At the r²SCAN level, Ca6Pd2Ag in P-31m shows a V/N of 33 Å^3/atom.
At the HSE level, C1 F1 Gd1 N2 in No. 63 shows a computed direct band gap of 4.03 eV.